First-principles data

| crystal | symmetry | system | theory | remark | result |
|---|---|---|---|---|---|
| TiReS₂Se₂ | P3m1, #156 | keeping the SnReS₂Se₂ lattice | rev-vdW-DF2 | - | net magnetic moment μ 0.0 μB/atom |
| Ag3Bi2SbS6 | P-3m1 | at 6 GPa | RPBE+D3 | doubtful: the gap is so narrow that the bands may be crossed or inverted | theoretical direct gap E_g,dir 0.775 eV |
| NaNbCl₆ | - | 2D form | HSE06@PBE | - | electron affinity 4.6 eV |
| Cu₂SeSO₈ | Amm2, #38 | biaxially strained by -1% in the (001) plane | PBE | - | net magnetic moment μ 0.2 μB/atom |